| compound | space group | functional | DOS at EF [per eV per atom] |
|---|---|---|---|
| Co2Sb2Se5 | Pmn2_1 | r2SCAN+rVV10 | 0.20 |
| C14 CeOs2 | - | r2SCAN meta-GGA | 1.04 |
| zinc iron aluminum telluride (ZnFeAl2Te6) | P2 | r2SCAN+rVV10 | 0.17 |
| titanium iron silicide (TiFeSi) | Pnma | r2SCAN meta-GGA | 0.254 |
| iron nickel antimonide (Fe3Ni3Sb4) | P2/m | r2SCAN+rVV10 | 0.50 |
| Pt3Se2 | P-1 | r2SCAN+rVV10 | 0.33 |
| cobalt gold molybdenum telluride (CoAu2Mo2Te5) | P2_1/m | r2SCAN+rVV10 | 0.15 |
| Mg3VN2Se2 | Pc | r2SCAN+rVV10 | 0.05 |
| lead zirconium oxide (PbZr2O2) | I4/mmm | r2SCAN meta-GGA | 0.476 |
| strontium titanium oxide (SrTiO) | P2/c | r2SCAN meta-GGA | 0.31 |
| Mo2Sb3P2 | Pmm2 | r2SCAN+rVV10 | 0.49 |
| manganese silicide (Mn3Si) | Pm-3m | r2SCAN meta-GGA | 0.451 |
| tantalum vanadium carbide (TaV2C2) | C2/m | r2SCAN meta-GGA | 0.418 |
| Mn3FeB16 | P2/m | r2SCAN meta-GGA | 0.11 |
| chromium titanium oxide (CrTiO4) | I4_1md | r2SCAN+U | 0.038 |
| Ta3Ni2Ga intermetallic | C2/m | r2SCAN meta-GGA | 0.72 |
| Cu3SiTe | Cmcm | r2SCAN+rVV10 | 0.28 |
| vanadium molybdenum oxide (V2MoO5) | C2/c | r2SCAN+U | 0.125 |